## C2Hf2In2Ti3V (No. 69)
DFT (r2SCAN) results
remark: doubtful: the cell and its end members may not have kept one structure
mixing energy relative to HfTi2InC and HfV2InC in the P4/mmm structure: 3.301 meV per atom